PBEsol predicts that PbSrRu₂O₆ (Amm2, No. 38) has an E_f of -1.47 eV atom⁻¹.

PBEsol gives Sc2GaAl2N5 (R3m) (on the lattice of In2GaAl2N5) a directionally averaged hole effective mass (harmonic mean) of 0.708 m_0.

MACE-MPA-0 (machine-learned potential) predicts that InGa₂N₂As (P3m1, No. 156) has an E_f of -0.09 eV atom⁻¹.

MACE-MPA-0 (machine-learned potential) gives SnSi₂O₆ (C222, No. 21) (under 2.5 GPa) a mean atomic volume of 16.0 Å^3/atom.

PET-OMAD-S (machine-learned potential) gives K₂SbNbO₆ (P4/mmm, No. 123) (biaxially strained by -2.4% in the (001) plane, cell otherwise fixed) an energy difference ΔE with respect to the unstrained lattice of 20.98 meV/atom and a ⟨σ∥⟩ (tension positive) of -11.85 GPa.

SCAN gives CaCu₂Ge₂ (I4/mmm, No. 139) (remark: doubtful: it includes the strain energy of another functional's geometry) an E_f of -0.45 eV atom⁻¹.

PBEsol predicts that WCrO₆ (P4/mmm, No. 123) (under 6 GPa) has a volumetric strain of -2.514 %.

PBEsol predicts that BaPbHf₂O₆ (P4/mmm, No. 123) (+0.75% (110) biaxial strain) has a perpendicular strain ε⊥ along the (110) normal of -0.545 %.